Simulation summary

When MgVO3 (space group Cmcm) is calculated with HSE06 hybrid DFT (remark: doubtful), the theoretical largest spacing between adjacent energy levels near the Fermi level is 4.037 eV.
We ran HSE06+D3(BJ) on a neutral Sc interstitial in ScHf3Te8 (space group C2/m) (24-atom cell) and found that its mean density of states in a window of roughly ±0.4 eV centred on EF is 0.189 states/eV per atom.
We ran DFT (PBEsol) on an Ag substitutional on Ti in cubic Laves phase Co2Ti (1 in 16) and found that its mean density of states in a window of roughly ±0.4 eV centred on EF is 1.383 states/eV per atom.
We ran MACE-MPA-0 (machine-learned potential) on V5Al (space group Cmmm) (remark: without LO-TO splitting) and found that its highest Γ-point phonon frequency is 349 1/cm.
When an Au substitutional on In (site 2 of 2) in In3Te4 (space group R-3m) (1 in 12) is calculated with GAM (remark: doubtful), the mean density of states in a window of roughly ±0.4 eV centred on EF is 0.324 states/eV per atom.
We ran MS1 on a P substitutional on O (3-fold site) in H3O2Rb (space group Cc) (1 in 12) (remark: doubtful: it includes the strain energy of another functional's geometry) and found that its substitutional energy is 4.66 eV.
We ran r2SCAN+D3(BJ) on a sheet of CaSn2O3 (space group Pnma) (2 layers) and found that its ionization potential is 5.05 eV.
When a 2D form of AsClSe is calculated with HSE06 hybrid DFT, the E_vac − E_CBM is 4.39 eV.